We ran r2SCAN+rVV10 on Sn at infinite dilution in PtTe (#166) (remark: it replaces Te) and found that its heat of solution at saturation is 0.98 eV and its change of volume is 0.0 Å³ per solute atom.

We ran DFT-r2SCAN on Al at infinite dilution in BiTi$_8$O$_7$ (#65) (remark: it replaces Bi) and found that its heat of solution at saturation is -0.40 eV and its change of volume is -7.3 Å³ per solute atom.

We ran r2SCAN+rVV10 on an isolated Al solute atom in tetragonal Cu2HgSnTe4 (I-42m, no. 121) (remark: it replaces Sn) and found that its heat of solution at saturation is 0.00 eV and its change of volume is -14.8 Å³ per solute atom.

When a dilute La solute in ZrFe4P2 (P42/mnm) is calculated with DFT-r2SCAN (remark: it replaces Zr), the heat of solution at saturation is 1.40 eV and the change of volume is 14.1 Å³ per solute atom.